Calculated properties

Mo2Co3Cu [P-6m2] | HSE12 | magnetic moment 1.23 μB per atom